Computed values

rhombohedral Eu₃Pd₂ (R-3) by DFT-r2SCAN -> free-carrier plasma frequency 1.88 eV, root mean square (RMS) electron velocity on the Fermi surface 2.19 ×10⁵ m/s, ρ_0λ product 35.0 ×10⁻¹⁶ Ω m², plasma frequency along the direction where it is lowest 1.75 eV, maximum plasma energy ħω_p 2.10 eV, resistivity–mean free path product along the best axis 29.7 ×10⁻¹⁶ Ω m²
orthorhombic Cs₇Au₅O₂ (Immm) by DFT-r2SCAN -> electric field gradient (EFG) V_zz at oxygen nuclei 10.6 ×10²¹ V/m², η_Q(O) 0.06, O quadrupolar coupling magnitude 6.58 MHz, highest ν_NQR(O) 1.97 MHz
orthorhombic Rb₂PtS₂ (Immm) by r²SCAN+rVV10 -> average Bader volume per Rb atom 25.9 Å^3, average Bader volume per Pt atom 23.6 Å^3, average Bader volume per S atom 26.8 Å^3
monoclinic Mg₃Pd₇P₄ (C2/m) by DFT-r2SCAN -> formation energy -0.60 eV atom⁻¹
K2ReI6 (P21/c) by r²SCAN+rVV10 -> average Bader volume per K atom 22.7 Å^3, average Bader volume per Re atom 17.4 Å^3, average Bader volume per I atom 46.9 Å^3
rhombohedral MgAgIn₂ (R-3m) by DFT-r2SCAN -> real part of the dielectric function at 633 nm -25, imaginary part of the relative permittivity at 633 nm 20
rhombohedral Sr₂PtAl (R3m) by r²SCAN+rVV10 -> free-carrier plasma frequency 4.10 eV, root mean square (RMS) electron velocity on the Fermi surface 5.30 ×10⁵ m/s, ρ_0λ product 16.7 ×10⁻¹⁶ Ω m², plasma frequency along the direction where it is lowest 3.05 eV, maximum plasma energy ħω_p 4.53 eV, resistivity–mean free path product along the best axis 14.3 ×10⁻¹⁶ Ω m²
La2Ga3Sn3 (Pmmm) by DFT-r2SCAN -> electric field gradient (EFG) V_zz at lanthanum nuclei 2.58 ×10²¹ V/m², η_Q(La) 0.90, La quadrupolar coupling magnitude 12.9 MHz, highest ν_NQR(La) 2.52 MHz
trigonal Sc₃N₂ (P-3m1) by DFT-r2SCAN -> ratio of absorption cross-section to particle volume for a small sphere suspended in water at wavelengths of 400 to 700 nm 29 μm²/μm³, ratio of absorption cross-section to particle volume for a small sphere suspended in water at wavelengths of 700 to 1350 nm 8.6 μm²/μm³
trigonal CsNaCeF₆ (P-31c) by DFT-r2SCAN -> ⟨q_Bader⟩(Cs) 0.95 e, ⟨q_Bader⟩(Na) 0.91 e, ⟨q_Bader⟩(Ce) 2.61 e, ⟨q_Bader⟩(F) -0.75 e
FeSn(BO3)2 (P-1) by r²SCAN+U -> average Bader volume per Fe atom 9.6 Å^3, average Bader volume per Sn atom 9.7 Å^3, average Bader volume per B atom 1.5 Å^3, average Bader volume per O atom 12.7 Å^3
monoclinic Bi₂AuSe₂ (P2₁/m) by r²SCAN+rVV10 -> free-carrier plasma energy without interband screening 2.25 eV, lowest of the three principal unscreened plasma energies 1.35 eV, lowest plasmon frequency 15.38 eV, solar absorptance of an opaque sample 49 %, T_vis of a 10 nm film 19 %, spectral extent of optical hyperbolicity 0.19 eV
orthorhombic ScPt₂In₂ (Pmmn) by DFT-r2SCAN -> real part of the dielectric function at 633 nm -0.69, imaginary part of the relative permittivity at 633 nm 18
tetragonal Tl₂MnF₄ (I4/mmm) by r²SCAN+U -> Mn–F nearest-neighbor distance 2.11 Å, Tl–F nearest-neighbor distance 2.74 Å
orthorhombic BaB₄S₇ (Pmn2₁) by DFT-r2SCAN -> electron effective mass along [100] 0.34 m₀, effective electron mass in the c direction 0.79 m₀, electron effective mass along [010] 4.0 m₀
trigonal KMo(SO₄)₂ (P-3) by r²SCAN+U -> Mo quadrupolar coupling magnitude 1.52 MHz, highest ν_NQR(Mo) 0.455 MHz, electric field gradient (EFG) V_zz at sulfur nuclei -3.44 ×10²¹ V/m², η_Q(S) 0.00, S quadrupolar coupling magnitude 5.78 MHz, highest ν_NQR(S) 2.89 MHz
monoclinic KCaCdBr₅ (C2/c) by r²SCAN+rVV10 -> Ca quadrupolar coupling magnitude 2.10 MHz, highest ν_NQR(Ca) 0.447 MHz, electric field gradient (EFG) V_zz at cadmium nuclei -3.60 ×10²¹ V/m², η_Q(Cd) 0.73
Cs4H2IBr (P2/m) by r²SCAN+rVV10 -> b-axis hole effective mass 8.0 m₀, hole mass 18° off the c-axis 16 m₀, effective mass of holes at 18° to the bc-plane normal 24 m₀
monoclinic Li₂Mg₃PuO₆ (C2/m) by DFT-r2SCAN -> magnetization 0.38 T
rhombohedral Ta₇V₆ (R-3m) by DFT-r2SCAN -> maximum ρλ over the transport axes 22.1 ×10⁻¹⁶ Ω m²
orthorhombic BaLaSn₃ (Cmcm) by DFT-r2SCAN -> ρ 6.04 g cm⁻³
cubic CsPaSe₃ (Pm-3m) by r²SCAN+rVV10 -> bulk modulus K 59 GPa
rhombohedral Mg₆In₁₂Sn (R-3m) by DFT-r2SCAN -> CIE 1976 lightness 93, redness (a*) 0.00, CIELAB b* (+ yellow, − blue) 0.00, CIELAB chroma C* 0.00
cubic Mn₂Cm₂O₇ (Fd-3m) by r²SCAN+U -> absolute value of the spin moment μ_S at the Mn site (SOC included) 2.92 Bohr magnetons, absolute local spin moment on curium including SOC 5.97 Bohr magnetons, net μ_spin (SOC) 19.65 μB per formula unit